DFT (PBEsol) predicts that the band of the symmetric Ge-H stretch of GeH3 bonded to Ge (one mode per cell) at the reacting site after the step GeH4(g) + Cl* → GeH3* + HCl(g) (at a surface Ge atom next to Si) on Cl-capped (001) face of silicon with 2×1 periodicity (2.4 nm² cell) (remark: the product may have lower forms) has an average length of the bonds undergoing the stretching vibration of 1.530 Å.
HSE06-D3(BJ) gives the band of the Si-O stretch of OH bonded to Si (mixed with the motion of the slab's own bonds; bend of OH bonded to Si; the higher in wavenumber of 2 such; one mode per cell) on α-cristobalite SiO<sub>2</sub>(101) surface with 4.9 single silanol groups per nm² (1.6 nm² cell) an average length of the bonds undergoing the stretching vibration of 1.626 Å.
rev-vdW-DF2 predicts that the band of the antisymmetric N-H stretch of weakly hydrogen-bonded NH2 bonded to Si (one mode per cell) at the reacting site after the step N-MoCl4* + NH3 → N-MoCl3(NH2)* + HCl (earlier: MoCl5 binds at N-H and loses Cl as HCl; one surface proton had also moved) on β-Si<sub>3</sub>N<sub>4</sub>(0001) (NH<sub>2</sub>: 6.0 nm⁻², NH: 6.0 nm⁻²) (1.5 nm² cell) (remark: the product may have lower forms) has an average length of the bonds undergoing the stretching vibration of 1.022 Å.
r2SCAN+rVV10 gives the band of the symmetric C-H stretch of CH3 bonded to Si (one mode per cell) at the reacting site before the step Cl* + SiMe3* → SiMe3Cl (earlier: SiMe3Cl dissociates at its bond to Cl) on bare Ru(0001) surface (1.0 nm² cell) an average length of the bonds undergoing the stretching vibration of 1.096 Å and a longitudinal Cartesian force constant between the bonded atoms of 29.8 eV/Å².
r2SCAN+rVV10 predicts that the band of the O-H stretch of weakly hydrogen-bonded OH bonded to two Al (one mode per cell) at the reacting site after the step O-H* + O-HfCl3* → (O)2HfCl2* + HCl (earlier: HfCl4 binds at O-H and loses Cl as HCl) on hydroxylated α-Al<sub>2</sub>O<sub>3</sub>(0001) (15.3 bridging OH/nm²) (1.4 nm² cell) (remark: the product may have lower forms) has an average length of the bonds undergoing the stretching vibration of 0.969 Å, a longitudinal Cartesian force constant between the bonded atoms of 44.9 eV/Å² and a d(H···Cl) of 2.29 Å.
r2SCAN+rVV10 predicts that the band of the Ge-H stretch of GeH bonded to two Ge (one mode per cell) at the reacting site after the step H* + H* → H2(g) (with both atoms from the first of two neighbouring top atoms that aren't dimerised (GeH-H and GeH-H); each site atom also has an outer H) on H-capped (001) face of germanium with 2×1 periodicity (2.6 nm² cell) (remark: the product may have lower forms) has an average length of the bonds undergoing the stretching vibration of 1.542 Å and a longitudinal Cartesian force constant between the bonded atoms of 15.1 eV/Å².
rev-vdW-DF2 predicts that the band of the Mo-O stretch of O bonded to three Mg and Mo (mixed with the skeletal bend at Mg bonded to six O; one mode per cell) at the reacting site after the step O-H* + MoO2Cl2 → O-MoO2Cl* + HCl on hydroxylated MgO(111), with 13.1 bridging OH per nm² (0.9 nm² cell) (remark: the product may have lower forms) has an average length of the bonds undergoing the stretching vibration of 1.859 Å.
DFT (PBEsol) gives the band of the symmetric Zn-F stretch of F bonded to three Zn (mixed with the motion of the slab's own bonds; 6 modes per cell) on fluorinated wurtzite ZnO(0001), with 5.6 bridging F per nm² (1.1 nm² cell) (remark: the slab has an unscreened polarization field) an average length of the bonds undergoing the stretching vibration of 2.142 Å.
r2SCAN+rVV10 gives the band of the N-H stretch of weakly hydrogen-bonded NH bonded to three Al (6 modes per cell) on AlN(10-10), with one F on each top Al and one H on each top N (0.9 nm² cell) an average length of the bonds undergoing the stretching vibration of 1.028 Å, a longitudinal Cartesian force constant between the bonded atoms of 37.4 eV/Å² and a d(H···F) of 2.21 Å.